Calculations on a Ga atom (bonded to 4 O; 3.47 Å from the defect) at an O vacancy holding one H (charge +1; as H on metal; the missing O was bonded to 3 In; nearest metals In at 1.9 Å, In at 2.2 Å, In at 2.3 Å, Ga at 2.9 Å and Ga at 3.5 Å) in amorphous InGaZnO4 (cooled at 3 K/ps) with HSE06 on r2SCAN geometries (remark: such values missed their lab check; a learned potential made the glass) yield a ⁷¹Ga quadrupolar coupling constant C_Q of 11.4 MHz.